According to rev-vdW-DF2, an ordered monolayer of the amine C18H39N (R-NH2 → RNH2*, R = octadecyl) on bare MgO(100) (4.55 molecules per nm², 2 per cell) (remark: this kind of calculation missed its lab check; such tilts were far too large) has a mean θ_tilt (tail axis to surface normal) of 39 deg. According to RPBE//rev-vdW-DF2, N2O* → NO* + N* on EtCp-precovered Mo(110) (2.3 EtCp/nm²) (cell cross-section 1.75 nm^2) (remark: an adsorbed state may be short-lived; it may split as it lands) has an intrinsic activation energy of the surface step, from the adsorbed reactant of 0.54 eV. According to G0W0@ωB97X-D3(BJ)//ωB97X-D3(BJ), gaseous TiO(OH) (name: hydroxooxotitanium) (remark: not checked against measurements) has a binding energy of occupied level 1 counted down from the HOMO, degenerate levels counted once of 7.6 eV, a binding energy of occupied level 2 counted down from the HOMO, degenerate levels counted once of 10.7 eV, a binding energy of occupied level 3 counted down from the HOMO, degenerate levels counted once of 10.8 eV, a binding energy of occupied level 4 counted down from the HOMO, degenerate levels counted once of 11.6 eV, a binding energy of occupied level 5 counted down from the HOMO, degenerate levels counted once of 16.1 eV and a binding energy of occupied level 6 counted down from the HOMO, degenerate levels counted once of 26.0 eV. At the r2SCAN on PBEsol geometries level, silicon atoms randomly occupying aluminum lattice sites in CuAl2 (I4/mcm) (c = 6.2/100 per lattice site, or 9% relative to Al sites only) shows a rough proportion of the projected density of states (PDOS) at the Fermi energy due to copper of 54 %, a rough proportion of the projected density of states (PDOS) at the Fermi energy due to aluminum of 40 % and a rough proportion of the projected density of states (PDOS) at the Fermi energy due to silicon of 6 %.